Computed values

C14H16Cl2N2O6 (P-1); r2SCAN+rVV10; formation energy: -0.39 eV/atom
Mg3BiSb (P3m1); r2SCAN+rVV10; formation energy: -0.40 eV/atom
Mg2Pd8Ag (C2/m); DFT-r2SCAN; formation energy: -0.34 eV/atom
Rb2HgSe2 (Ibam); r2SCAN+rVV10; formation energy: -0.99 eV/atom